First-principles data

* molybdenum mononitride (Pnma), one F atom captured by the N monovacancy, F next to 6 Mo and 2 N, including the vacancy's formation, F taken from HF with release of H2, removed N referred to the pure element: r2SCAN (remark: not checked against measurements; the defect's cell may have distorted, which slightly raises its energy) heat of solution without zero-point correction 2.73 eV, ZPE-corrected solution energy 2.67 eV
* amorphous indium gallium oxide with an atomic In:Ga ratio of 1:2, Ga atom (bonded to 4 O and 1 H; to 4 O without the defect; 1.79 Å from the defect) at an O vacancy holding one H (charge +1; as H on metal; the missing O was bonded to 1 In and 3 Ga; nearest metals Ga at 1.9 Å, Ga at 1.9 Å, Ga at 2.4 Å, In at 2.7 Å and Ga at 3.2 Å): r2SCAN (remark: such values missed their lab check; a learned potential made the glass) ⁷¹Ga quadrupolar coupling constant C_Q 12.8 MHz, electric-field-gradient (EFG) asymmetry η 0.86
* pre-reaction complex of the gas-phase protolysis W(OH)₂Br₃ + H₂O → W(OH)₃Br₂ + HBr, doublet: PBE0-D3(BJ)//ωB97X-D3(BJ) (remark: not checked against measurements; strong spin-orbit coupling is left out) 298 K enthalpy referenced to the isolated reactants -67.3 kJ mol⁻¹
* Sn-substituted γ-InSe (R3m, 6.25% Sn on the In site, 1.1×10²¹ cm⁻³), bulk layered crystal, periodic array of neutral dopants, site beside 3 Se and 1 In (in its layer's upper half, along z), at the undoped r2SCAN+rVV10 lattice, site symmetry 3m: r²SCAN+rVV10 (remark: not checked against measurements; another form is close in energy, and other methods may prefer it) (c − c₀)/c₀ expected on cell optimisation 0.145 %, relative change in lattice parameter perpendicular to c at zero stress 0.307 %, dopant lattice expansion coefficient β = (Δa/a)/N 2.38 Å3, theoretical bandgap variation arising from impurity-induced lattice strain alone -0.039 eV